First-principles data

Cu [Fm-3m], substitutional-interstitial V-C pair (V on the Cu site), 108-site supercell, pair separation 3.06 Å, 3 common host neighbors, C coordinated by 6 Cu / DFT-r2SCAN / shortest carbon-copper distance: 1.90 Å